LAK on r2SCAN geometries run on amorphous In-Ga-Zn oxide (In:Ga:Zn = 1:3:2), Ga atom (bonded to 4 O; to 5 O without the defect; 2.42 Å from the defect) at an O vacancy (charge +2; the missing O was bonded to 1 In, 2 Ga and 1 Zn; nearest metals In at 2.1 Å, Zn at 2.3 Å, Ga at 2.4 Å, Ga at 2.4 Å and In at 2.8 Å) (remark: such values missed their lab check; a learned potential made the glass) finished: quadrupole coupling C_Q of ⁷¹Ga = -11.3 MHz
r²SCAN run on amorphous gallium-zinc oxide (2:1 Ga:Zn), Ga atom (bonded to 4 O; 3.84 Å from the defect) at interstitial H (charge -1; as a hydroxyl; nearest metals Ga at 2.4 Å, Ga at 2.6 Å, Ga at 2.9 Å, Zn at 3.0 Å and Ga at 3.1 Å) (remark: such values missed their lab check; a learned potential made the glass; metals trap two of the electrons) finished: quadrupole coupling C_Q of ⁷¹Ga = 24.7 MHz, field-gradient asymmetry η = 0.49
HSE06 on r2SCAN geometries run on amorphous-phase Ga2O3, Ga atom (bonded to 5 O; 3.62 Å from the defect) at interstitial H (charge +1; as a hydroxyl; nearest metals Ga at 2.5 Å, Ga at 2.5 Å, Ga at 2.6 Å, Ga at 2.8 Å and Ga at 2.8 Å) (remark: such values missed their lab check; a learned potential made the glass) finished: quadrupole coupling C_Q of ⁷¹Ga = 28.3 MHz
r²SCAN run on amorphous gallium-zinc oxide (1:2 Ga:Zn), Ga atom (bonded to 4 O at 1.83 to 1.87 Å) (the 2nd highest in coupling of 3 such), defect-free quenched configuration #5 (remark: such values missed their lab check; a learned potential made the glass) finished: quadrupole coupling C_Q of ⁷¹Ga = 11.7 MHz, field-gradient asymmetry η = 0.45
HSE06 on r2SCAN geometries run on amorphous Ga-Zn oxide (Ga:Zn = 5:1), Ga atom (neighbours O at 1.87, 1.95, 2.00 and 2.02 Å; H at 1.69 Å; nearest metal Ga at 2.99 Å; 1.69 Å from the defect) at an O vacancy holding two H (charge 0; as two H on metals; the missing O was bonded to 2 Ga and 1 Zn; nearest metals Ga at 1.7 Å, Ga at 1.9 Å, Zn at 2.0 Å, Ga at 3.0 Å and Ga at 3.2 Å) (remark: such values missed their lab check; a learned potential made the glass) finished: quadrupole coupling C_Q of ⁷¹Ga = 18.1 MHz, field-gradient asymmetry η = 0.71
LAK on r2SCAN geometries run on amorphous indium gallium zinc oxide with an atomic ratio of In:Ga:Zn = 2:1:2, Ga atom (bonded to 5 O; 3.56 Å from the defect) at an O vacancy holding two H (charge 0; as two H on metals; the missing O was bonded to 2 In and 1 Zn; nearest metals Zn at 2.0 Å, In at 2.1 Å, Zn at 2.9 Å, In at 3.1 Å and Zn at 3.4 Å) (remark: such values missed their lab check; a learned potential made the glass; includes a lasting rearrangement of the glass) finished: quadrupole coupling C_Q of ⁷¹Ga = -23.3 MHz
HSE06 on r2SCAN geometries run on amorphous indium-gallium oxide (1:1 In:Ga), Ga atom (bonded to 4 O at 1.84 to 1.95 Å), defect-free quenched configuration #7 (remark: such values missed their lab check; a learned potential made the glass) finished: quadrupole coupling C_Q of ⁷¹Ga = 17.5 MHz
r²SCAN run on amorphous gallium-zinc oxide (1:1 Ga:Zn), Ga atom (bonded to 4 O; 3.32 Å from the defect) at an O vacancy (charge +2; the missing O was bonded to 2 Ga and 1 Zn; nearest metals Zn at 1.6 Å, Ga at 2.2 Å, Ga at 2.6 Å, Zn at 3.2 Å and Ga at 3.3 Å) (remark: such values missed their lab check; a learned potential made the glass; includes a lasting rearrangement of the glass) finished: quadrupole coupling C_Q of ⁷¹Ga = -15.0 MHz, field-gradient asymmetry η = 0.86
HSE06 on r2SCAN geometries run on amorphous In-Ga-Zn oxide (In:Ga:Zn = 1:4:1), Ga atom (with a share of the trapped electrons; neighbours O at 1.79, 1.99 and 2.15 Å; nearest metal In at 2.63 Å; 1.9 Å from the defect) at an O vacancy holding one H (charge -1; as H on metal; the missing O was bonded to 1 In and 2 Ga; nearest metals In at 1.7 Å, Ga at 1.9 Å, Ga at 1.9 Å, Ga at 3.2 Å and Ga at 3.6 Å) (remark: such values missed their lab check; a learned potential made the glass; metals trap two of the electrons, and in HSE06 such forms are almost never as stable as charge +1) finished: quadrupole coupling C_Q of ⁷¹Ga = -46.2 MHz, field-gradient asymmetry η = 0.42
LAK on r2SCAN geometries run on amorphous indium-gallium oxide (1:2 In:Ga), Ga atom (neighbours O at 1.89, 1.92, 1.97 and 2.13 Å; H at 1.68 Å; nearest metal Ga at 3.02 Å; 1.68 Å from the defect) at an O vacancy with one H 3.6 Å away (charge -1; as H on metal; the missing O was bonded to 1 In and 2 Ga; the metals nearest to the vacant site are In at 1.5 Å, Ga at 1.7 Å, In at 2.5 Å, Ga at 3.0 Å and Ga at 3.3 Å) (remark: such values missed their lab check; a learned potential made the glass; metals trap two of the electrons, and in HSE06 such forms are almost never as stable as charge +1) finished: quadrupole coupling C_Q of ⁷¹Ga = -18.3 MHz, field-gradient asymmetry η = 0.76
r²SCAN run on amorphous indium gallium zinc oxide with an atomic ratio of In:Ga:Zn = 1:1:2, Ga atom (bonded to 4 O at 1.81 to 1.87 Å), defect-free quenched configuration #7 (remark: such values missed their lab check; a learned potential made the glass) finished: quadrupole coupling C_Q of ⁷¹Ga = 18.9 MHz, field-gradient asymmetry η = 0.42
r²SCAN run on amorphous indium-gallium oxide (1:5 In:Ga), Ga atom (bonded to 5 O; to 4 O without the defect; 2.76 Å from the defect) at an O vacancy (charge +2; the missing O was bonded to 3 Ga; nearest metals Ga at 1.9 Å, Ga at 2.2 Å, Ga at 2.8 Å, Ga at 3.0 Å and Ga at 3.3 Å) (remark: such values missed their lab check; a learned potential made the glass; includes a lasting rearrangement of the glass) finished: quadrupole coupling C_Q of ⁷¹Ga = 27.5 MHz, field-gradient asymmetry η = 0.62